DFT results

Sr2WMoO8 (space group I-4)
functional: PET-OMat-S (machine-learned potential)
Hill-averaged shear modulus G_H: 28.94 GPa
E_VRH: 75.24 GPa
c11: 106.1 GPa
c12: 53.36 GPa
c13: 39.19 GPa
c33: 92.30 GPa

Hf2MoVN2 (space group Pm)
functional: SevenNet-l3i5 (machine-learned potential)
Hill-averaged shear modulus G_H: 78.55 GPa
E_VRH: 211.2 GPa
Voigt-Reuss-Hill Poisson ratio ν_VRH: 0.344
polycrystalline P-wave velocity: 5.463 km s⁻¹
shear sound speed (polycrystalline): 2.661 km s⁻¹
Debye temperature derived from elastic moduli: 375.9 K

Lu2HfO5 (space group Cmcm)
functional: PET-MAD-S 1.6 (machine-learned potential)
Hill-averaged shear modulus G_H: 58.16 GPa
E_VRH: 154.4 GPa
Voigt-Reuss-Hill Poisson ratio ν_VRH: 0.327
polycrystalline P-wave velocity: 5.149 km s⁻¹
shear sound speed (polycrystalline): 2.608 km s⁻¹
Debye temperature derived from elastic moduli: 354.8 K

LiZrPdAl (space group F-43m)
functional: PET-OMAD-S (machine-learned potential)
Hill-averaged shear modulus G_H: 52.82 GPa
E_VRH: 137.2 GPa
c11: 155.5 GPa
c12: 92.28 GPa
c44: 74.52 GPa
Voigt-Reuss-Hill Poisson ratio ν_VRH: 0.298

ordered Cs0.5K0.5RbTe (space group P-3m1)
functional: PET-OMAD-S (machine-learned potential)
Hill-averaged shear modulus G_H: 6.66 GPa
E_VRH: 17.22 GPa
c11: 29.82 GPa
c12: 18.14 GPa
c13: 5.05 GPa
c33: 18.02 GPa

Cu5PdSn2 (space group I4/mmm)
functional: PET-OMAD-S (machine-learned potential)
Hill-averaged shear modulus G_H: 34.72 GPa
E_VRH: 95.43 GPa
maximum phonon frequency at Γ (simulation cell): 224.2 1/cm
ΔH_mix relative to Pd3Sn (Pm-3m) and Cu3Sn (Pm-3m): -7.875 meV atom⁻¹
Voigt-Reuss-Hill Poisson ratio ν_VRH: 0.374
polycrystalline P-wave velocity: 4.225 km s⁻¹

ordered In0.4Ga0.4Al0.2As (space group R3m)
functional: PET-OMAD-S (machine-learned potential)
Hill-averaged shear modulus G_H: 29.52 GPa
E_VRH: 75.87 GPa
c11: 103.3 GPa
c12: 38.98 GPa
c13: 32.12 GPa
c33: 116.5 GPa

LaPtP (space group P6_3/mmc)
functional: SevenNet-0 (machine-learned potential)
Hill-averaged shear modulus G_H: 25.62 GPa
E_VRH: 71.51 GPa
c11: 170.6 GPa
c12: 124.0 GPa
c13: 84.93 GPa
c33: 128.1 GPa

Ti6PtSn (space group Pm-3)
functional: PET-MAD-S 1.6 (machine-learned potential)
Hill-averaged shear modulus G_H: 50.53 GPa
E_VRH: 133.4 GPa
c11: 208.9 GPa
c12: 81.20 GPa
c44: 43.18 GPa
Voigt-Reuss-Hill Poisson ratio ν_VRH: 0.320

ordered In0.5Ga0.5MoO4 (space group P-3m1)
functional: GGA-PBEsol
Hill-averaged shear modulus G_H: 21.97 GPa
E_VRH: 56.40 GPa
c11: 115.4 GPa
c12: 57.09 GPa
c13: 21.36 GPa

AlAs (space group P42/mnm)
functional: r2SCAN meta-GGA
Hill-averaged shear modulus G_H: 23.21 GPa
E_VRH: 62.68 GPa
energy difference ΔE with respect to the zincblende phase: 73.33 meV atom⁻¹
Voigt-Reuss-Hill Poisson ratio ν_VRH: 0.350
Vickers hardness H_V from an empirical formula: 3.505 GPa
expt.: AlAs (F-43m): shear modulus 44 GPa, Young's modulus 116 GPa; AlAs (sphalerite, F-43m): microindentation hardness 5 GPa (50 g load); AlAs (zincblende, F-43m): Poisson's ratio 0.26

CuGa3As2Se2 (space group P-4m2)
functional: GGA-PBEsol
Hill-averaged shear modulus G_H: 34.74 GPa
E_VRH: 89.21 GPa
c11: 121.9 GPa
c12: 31.62 GPa
c13: 53.30 GPa
c33: 98.96 GPa

BaAuCd3 (space group I4mm)
functional: PET-OMat-S (machine-learned potential)
Hill-averaged shear modulus G_H: 13.82 GPa
E_VRH: 37.43 GPa
c11: 55.72 GPa
c12: 32.91 GPa
c13: 36.45 GPa
c33: 65.25 GPa

Ga2Al4P3Sb3 (space group P3m1)
functional: PET-MAD-S 1.6 (machine-learned potential)
Hill-averaged shear modulus G_H: 34.15 GPa
E_VRH: 86.46 GPa
c11: 105.4 GPa
c12: 40.60 GPa
c13: 30.86 GPa
c33: 140.4 GPa

HfSiC2 (space group P6_3mc)
functional: PET-OMAD-S (machine-learned potential)
Hill-averaged shear modulus G_H: 56.53 GPa
E_VRH: 152.5 GPa
c11: 275.7 GPa
c12: 103.0 GPa
c13: 123.1 GPa
c33: 264.4 GPa

Ra2YPO6 (space group Fm-3m)
functional: BEEF-vdW
Hill-averaged shear modulus G_H: 84.00 GPa
E_VRH: 210.5 GPa
Voigt-Reuss-Hill Poisson ratio ν_VRH: 0.253
polycrystalline P-wave velocity: 5.628 km s⁻¹
shear sound speed (polycrystalline): 3.237 km s⁻¹

CoNi3Pd2 (space group P2/m)
functional: SevenNet-l3i5 (machine-learned potential)
Hill-averaged shear modulus G_H: 53.30 GPa
E_VRH: 147.1 GPa
Voigt-Reuss-Hill Poisson ratio ν_VRH: 0.380
polycrystalline P-wave velocity: 5.275 km s⁻¹
shear sound speed (polycrystalline): 2.322 km s⁻¹
Debye temperature derived from elastic moduli: 335.9 K

Pb3GeO8 (space group R-3)
functional: MACE-MPA-0 (machine-learned potential)
Hill-averaged shear modulus G_H: 64.95 GPa
E_VRH: 170.7 GPa
maximum phonon frequency at Γ (simulation cell): 559.5 1/cm
Voigt-Reuss-Hill Poisson ratio ν_VRH: 0.314
polycrystalline P-wave velocity: 5.087 km s⁻¹
shear sound speed (polycrystalline): 2.650 km s⁻¹

Cu2In2SnSb (space group P-4m2)
functional: MACE-MPA-0 (machine-learned potential)
Hill-averaged shear modulus G_H: 13.03 GPa
E_VRH: 36.20 GPa
c11: 71.77 GPa
c12: 55.08 GPa
c13: 40.66 GPa
c33: 76.76 GPa

RbKLiBi (space group P2_1/m)
functional: MACE-MPA-0 (machine-learned potential)
Hill-averaged shear modulus G_H: 6.61 GPa
E_VRH: 16.98 GPa
maximum phonon frequency at Γ (simulation cell): 415.3 1/cm
ΔH_mix relative to Rb2LiBi (Cmcm) and K2LiBi (Cmcm): 0.499 meV atom⁻¹
Voigt-Reuss-Hill Poisson ratio ν_VRH: 0.284
polycrystalline P-wave velocity: 2.465 km s⁻¹

ordered Sn0.5Si0.5O2 (space group C222_1)
functional: PET-OMAD-S (machine-learned potential)
Hill-averaged shear modulus G_H: 15.66 GPa
E_VRH: 30.03 GPa
Voigt-Reuss-Hill Poisson ratio ν_VRH: -0.041
polycrystalline P-wave velocity: 2.880 km s⁻¹
shear sound speed (polycrystalline): 2.077 km s⁻¹
Debye temperature derived from elastic moduli: 264.9 K

ZrRuSe (space group F-43m)
functional: PET-OMat-S (machine-learned potential)
Hill-averaged shear modulus G_H: 76.49 GPa
E_VRH: 195.3 GPa
c11: 235.4 GPa
c12: 101.0 GPa
c44: 83.39 GPa
Voigt-Reuss-Hill Poisson ratio ν_VRH: 0.277

Al4NPAs2 (space group P-42m)
functional: PET-MAD-S 1.6 (machine-learned potential)
Hill-averaged shear modulus G_H: 57.25 GPa
E_VRH: 143.1 GPa
c11: 148.3 GPa
c12: 68.73 GPa
c13: 69.35 GPa
c33: 145.6 GPa

Br4I3Cl (space group Imm2)
functional: rVV10
Hill-averaged shear modulus G_H: 6.35 GPa
E_VRH: 16.60 GPa
maximum phonon frequency at Γ (simulation cell): 198.7 1/cm
ΔH_mix relative to BrCl (Cmcm) and BrI (Cmcm): -9.766 meV atom⁻¹
Voigt-Reuss-Hill Poisson ratio ν_VRH: 0.307

ordered Mg0.25Cd0.25Zn0.5Se (space group P-42m)
functional: PET-MAD-S 1.6+D3(BJ) (machine-learned potential)
Hill-averaged shear modulus G_H: 21.70 GPa
E_VRH: 57.69 GPa
c11: 72.64 GPa
c12: 46.54 GPa
c13: 47.99 GPa
c33: 76.98 GPa

Ge3Si5C8 (space group P3m1)
functional: PET-MAD-S 1.6 (machine-learned potential)
Hill-averaged shear modulus G_H: 168.1 GPa
E_VRH: 393.6 GPa
c11: 441.9 GPa
c12: 107.2 GPa
c13: 49.09 GPa
c33: 496.3 GPa

Cs2TiTeO6 (space group Fm-3m)
functional: MACE-MPA-0 (machine-learned potential)
Hill-averaged shear modulus G_H: 42.66 GPa
E_VRH: 113.7 GPa
c11: 129.8 GPa
c12: 104.9 GPa
c44: 90.93 GPa
Voigt-Reuss-Hill Poisson ratio ν_VRH: 0.333

Na2CdSiSeTe3 (space group Cm)
functional: SevenNet-l3i5 (machine-learned potential)
Hill-averaged shear modulus G_H: 6.38 GPa
E_VRH: 16.97 GPa
Voigt-Reuss-Hill Poisson ratio ν_VRH: 0.330
polycrystalline P-wave velocity: 2.447 km s⁻¹
shear sound speed (polycrystalline): 1.233 km s⁻¹
Debye temperature derived from elastic moduli: 129.6 K

Ti8Mg3Cd (space group C2/m)
functional: GGA-PBEsol
Hill-averaged shear modulus G_H: 42.40 GPa
E_VRH: 108.5 GPa
maximum phonon frequency at Γ (simulation cell): 337.1 1/cm
ΔH_mix relative to Ti2Mg (I4/mmm) and Ti2Cd (I4/mmm): -10.97 meV atom⁻¹
Voigt-Reuss-Hill Poisson ratio ν_VRH: 0.280
polycrystalline P-wave velocity: 5.644 km s⁻¹

CaCuZn2 (space group R3m)
functional: PET-MAD-S 1.6 (machine-learned potential)
Hill-averaged shear modulus G_H: 24.76 GPa
E_VRH: 64.10 GPa
c11: 121.8 GPa
c12: 51.16 GPa
c13: 21.17 GPa
c33: 68.46 GPa

CuAu-ordered silver indium diselenide
functional: GGA-PBEsol
Hill-averaged shear modulus G_H: 14.30 GPa
E_VRH: 39.46 GPa
c11: 78.42 GPa
c12: 35.26 GPa
c13: 48.76 GPa
c33: 67.68 GPa

ordered Li0.5K0.5AlS2 (space group I-4)
functional: PET-MAD-S 1.6 (machine-learned potential)
Hill-averaged shear modulus G_H: 16.53 GPa
E_VRH: 42.98 GPa
c11: 78.47 GPa
c12: 25.72 GPa
c13: 28.06 GPa
c33: 33.33 GPa